DFT results

We ran TASK on Zn_Hf defect near the interface between amorphous HfO$_2$ and the amorphous In$_3$GaZn$_2$O$_8$ beneath it (at a depth of 0.1 Å in amorphous In$_3$GaZn$_2$O$_8$ from interface 1, 6-fold coordinated by O) (remark: one site in one model; shallow levels aren't counted) and found that its stable charge state at the a-In$_3$GaZn$_2$O$_8$ VBM is 0.00 e and its stable charge q with the Fermi energy at the amorphous In$_3$GaZn$_2$O$_8$ conduction-band edge is -2 e.

We ran TASK on N_O defect near the interface between amorphous Al$_2$O$_3$ and the amorphous In$_3$GaZn$_2$O$_8$ beneath it (at a depth of 0.2 Å in amorphous Al$_2$O$_3$ from interface 1, 3-fold coordinated by Al) (remark: one site in one model; shallow levels aren't counted) and found that its stable charge state at the a-In$_3$GaZn$_2$O$_8$ VBM is 2 e and its stable charge q with the Fermi energy at the amorphous In$_3$GaZn$_2$O$_8$ conduction-band edge is -1 e.